{"formula": "Mg", "sg": "R-3m", "xc": "r²SCAN", "worst-axis resistivity scaling figure of merit ρ0 × λ [×10⁻¹⁶ Ω m²]": 11.1}